Simulation summary

Ba$_{2}$S$_{3}$ [I4$_{1}$md, #109], (110) slab, 4.3 Å film by DFT-PBE => mean distance to the nearest neighbour 2.637 Å, distance between the film's outermost nuclei 2.082 Å, shortest distance between two atoms 2.128 Å